{"formula": "gas-phase dissociation HNEtMe → CH2NHMe + CH3", "case": "parent molecule: ethylmethylamine", "xc": "PBE0-D3(BJ)//ωB97X-D3(BJ)", "remark": "not checked against measurements", "dissociation energy at 0 K [eV]": 3.34}
{"formula": "dissociation of gaseous SnF(NH2)2 into SnF(NH2) and NH2", "xc": "PBE0-D3(BJ)//ωB97X-D3(BJ)", "remark": "not checked against measurements", "dissociation energy at 0 K [eV]": 1.17}